When Mg 4-mer on clean Si(100) reconstructed p(2×2) with buckled dimers (unreacted adsorbed state) is calculated with HSE06+D3(BJ)//r2SCAN+rVV10 (remark: the same calculation in r2SCAN+rVV10 missed its lab check; may include a change of the surface itself; an atom lies within the surface), the E(heaped or upright) − E(flat-lying) is 1.56 eV. We ran r2SCAN+rVV10 on Pt_3 supported on β-Si3N4 (10-10) with 4.5 NH2 per nm² and 4.5 NH per nm² (unreacted adsorbed state) (remark: this method missed its lab check; may include a change of the surface itself) and found that its E(heaped or upright) − E(flat-lying) is 0.22 eV. We ran r2SCAN+rVV10 on a supported Ni4 cluster on the bare (10-10) facet of ZnO in the wurtzite (B4) structure (unreacted adsorbed state) (remark: this method missed its lab check; the program warned about an electronic state; the flat form isn't level) and found that its E(heaped or upright) − E(flat-lying) is 0.14 eV. We ran GGA-PBEsol on Bi cluster with 5 atoms on Pt(111) (unreacted adsorbed state) (remark: the same calculation in r2SCAN+rVV10 missed its lab check; a larger cell may hold a lower, longer shape) and found that its E(heaped or upright) − E(flat-lying) is 2.14 eV. We ran RPBE on Re_5 cluster on the bare WC(0001) surface with W as the outermost layer (unreacted adsorbed state) (remark: the same calculation in r2SCAN+rVV10 missed its lab check) and found that its E(heaped or upright) − E(flat-lying) is 0.98 eV. When Nb_5 on hydroxylated m-HfO2(-111) (2.3 terminal and 2.3 bridging OH groups per nm²) (unreacted adsorbed state) is calculated with rev-vdW-DF2 (remark: the same calculation in r2SCAN+rVV10 missed its lab check; rests on an intact structure that is metastable against reacting with the surface; the flat form isn't level), the E(heaped or upright) − E(flat-lying) is -1.32 eV. We ran HSE06+D3(BJ)//r2SCAN+rVV10 on the Sn_2 cluster on a 1T-SnS2 monolayer (unreacted adsorbed state) (remark: the same calculation in r2SCAN+rVV10 missed its lab check) and found that its E(heaped or upright) − E(flat-lying) is 1.26 eV. When Nb_4 on clean GaAs(110) (unreacted adsorbed state) is calculated with GGA-PBEsol (remark: the same calculation in r2SCAN+rVV10 missed its lab check; a much lower form counts as reacted only by a slightly stretched bond; a larger cell may hold a lower, longer shape; rests on an intact structure that is metastable against reacting with the surface; the flat form isn't level), the E(heaped or upright) − E(flat-lying) is 0.80 eV. We ran HSE06+D3(BJ)//r2SCAN+rVV10 on the In_4 cluster on a 1T-HfS2 monolayer (unreacted adsorbed state) (remark: the same calculation in r2SCAN+rVV10 missed its lab check; a larger cell may hold a lower, longer shape; the program warned about an electronic state) and found that its E(heaped or upright) − E(flat-lying) is 0.83 eV. When a 4-atom Sb cluster on monolayer MoSe2 (unreacted with the surface) is calculated with GGA-PBEsol (remark: the same calculation in r2SCAN+rVV10 missed its lab check), the E(heaped or upright) − E(flat-lying) is -1.84 eV. We ran r2SCAN+rVV10 on a 4-atom Au cluster on bare RuAl(110) (unreacted with the surface) (remark: this method missed its lab check; a larger cell may hold a lower, longer shape; the program warned about an electronic state; the slab's magnetism may be an artefact) and found that its E(heaped or upright) − E(flat-lying) is 0.73 eV. When a 6-atom Zn cluster on graphene (unreacted with the surface) is calculated with r2SCAN+rVV10 (remark: this method missed its lab check; a larger cell may hold a lower, longer shape), the E(heaped or upright) − E(flat-lying) is -0.22 eV.